linear response in r²SCAN run on Ba₄Nb₄O₁₁ (space group P4/mmm) finished: electron-phonon coupling λ in r2SCAN = 0.19
linear response in r²SCAN run on Ti₂ZnN (space group Cmcm) finished: electron-phonon coupling λ in r2SCAN = 0.45
linear response in r²SCAN run on TiNb2C2 (space group C2/c) finished: electron-phonon coupling λ in r2SCAN = 0.71
linear response in r²SCAN run on Ca₃Ni₇B₂ (space group R3̄m) finished: electron-phonon coupling λ in r2SCAN = 0.12
linear response in r²SCAN run on Ti₃Si₂ (space group P4/mbm) finished: electron-phonon coupling λ in r2SCAN = 0.32